Calculated properties

With MACE-MPA-0 (machine-learned potential), we obtain for B2 NiMn (space group Pm-3m) (-4.5% uniaxial strain along [111]) a ΔE vs. the undeformed cell of 27.20 meV/atom and a uniaxial stress (tension positive) of -16.24 GPa.